Q: What does r2SCAN meta-GGA give for ScZr2 (C2/c)?
A: The ε″ (interband, 0.5 eV) is 59, the ε″ (interband, 0.75 eV) is 49, the ε″ (interband, 1 eV) is 43, the ε″ (interband, 1.25 eV) is 33, the ε″ (interband, 1.5 eV) is 28 and the ε″ (interband, 2 eV) is 26.